DFT results

formula & case & method & remark & shortest B–Ir bond length between adsorbate and surface [Å] & shortest H–Ir bond length between adsorbate and surface [Å] & maximum B-H bond length within the adsorbate [Å] \\
\hline
BH3 adsorbed on Ir(111) precovered with 7.8 Cl per nm² & 1.03 nm² cell & rev-vdW-DF2 & the layer rearranges into a higher form than its reference, and a lower one may exist; the search may have missed a lower arrangement of the layer & 2.16 & 1.66 & 1.52 \\